At the r2SCAN molecular dynamics level, one impact of a neutral 25 eV Ar atom on Si(111)-H (one H per top Si atom) with F substituted for H at 7.8 nm⁻² (incidence normal to the surface, impact site 0.1 Å from the uppermost Si atom, passing 0.10 Å from F sitting 1.6 Å above the top and 0.10 Å from Si sitting at the top, target at 0 K) (remark: one trajectory, not a mean) shows a final kinetic energy Ek of the atoms left behind after a 535 fs simulation of 2.06 eV, an end-of-run PE gain (after 535 fs) of 9.71 eV and an E_diss (damping into the surrounding solid, end of the 535 fs run) of 12.66 eV.
According to r2SCAN molecular dynamics, one impact of a neutral 50 eV Ar atom on fluorinated monoclinic HfO2(-111), with 18.3 F per nm² (incident along the normal, aimed at a point 0.1 Å from the highest Hf atom, on a line that passes 0.54 Å from F 1.8 Å above the top and 0.10 Å from Hf at the top, slab at 0 K) (remark: the total energy wasn't well conserved; one trajectory, not a mean) has a final kinetic energy Ek of the atoms left behind after a 528 fs simulation of 6.20 eV, an end-of-run PE gain (after 528 fs) of 14.51 eV and an E_diss (damping into the surrounding solid, end of the 528 fs run) of 16.17 eV.
According to r2SCAN molecular dynamics, one impact of a neutral 25 eV Ar atom on β-Si3N4 (0001) face with 6.0 NH2/nm² plus 6.0 NH/nm², after 4.0/nm² of the NH2 were swapped for Cl (incident along the normal, aimed at a point 0.1 Å from the highest Si atom, on a line that passes 0.53 Å from H 0.8 Å above the top and 0.93 Å from N at the top, slab at 0 K) (remark: the total energy wasn't well conserved; one trajectory, not a mean) has a final kinetic energy Ek of the atoms left behind after a 254 fs simulation of 6.18 eV, an end-of-run PE gain (after 254 fs) of 5.58 eV and an E_diss (damping into the surrounding solid, end of the 254 fs run) of 9.00 eV.
At the r2SCAN molecular dynamics level, one impact of a neutral 50 eV Ar atom on amorphous SiO2 (1.4 free OH nm⁻²) (30° off-normal incidence, trajectory 1.65 Å from O 0.6 Å beneath the top and 1.90 Å from Si 1.2 Å beneath the top, 0 K substrate) (remark: one trajectory, not a mean; a learned potential made the glass) shows a final kinetic energy Ek of the atoms left behind after a 416 fs simulation of 9.32 eV, an end-of-run PE gain (after 416 fs) of 14.09 eV and an E_diss (damping into the surrounding solid, end of the 416 fs run) of 25.79 eV.
According to r2SCAN molecular dynamics, one impact of a neutral 25 eV Ar atom on W(110) with 14.2 nm⁻² of O added to the clean surface (0° incidence (along the normal), aimed 0.1 Å from the top W atom, passing an O 1.2 Å above the top at 1.59 Å and another O 1.2 Å above the top at 1.61 Å, slab temperature 0 K) (remark: one trajectory, not a mean) has a final kinetic energy Ek of the atoms left behind after a 336 fs simulation of 6.97 eV, an end-of-run PE gain (after 336 fs) of 7.24 eV and an E_diss (damping into the surrounding solid, end of the 336 fs run) of 2.45 eV.
At the r2SCAN molecular dynamics level, one impact of a neutral 50 eV Ar atom on (100) face of TiN with no adsorbed species (incident at 30° from the normal, on a line that passes 0.06 Å from N at the top and 1.98 Å from Ti 0.2 Å below the top, slab at 0 K) (remark: one trajectory, not a mean) shows a final kinetic energy Ek of the atoms left behind after a 431 fs simulation of 7.23 eV, an end-of-run PE gain (after 431 fs) of 12.42 eV and an E_diss (damping into the surrounding solid, end of the 431 fs run) of 24.62 eV.
According to r2SCAN molecular dynamics, one impact of a neutral 5 eV Cl atom on free sheet of graphene (incident along the normal, aimed at a point 0.1 Å from the highest C atom, on a line that passes 0.10 Å from C at the top and 1.36 Å from C at the top, slab at 0 K) (remark: an atom too slow to escape was removed all the same; one trajectory, not a mean) has a final kinetic energy Ek of the atoms left behind after a 164 fs simulation of 3.47 eV, an end-of-run PE gain (after 164 fs) of 1.34 eV and an E_diss (damping into the surrounding solid, end of the 164 fs run) of 0.31 eV.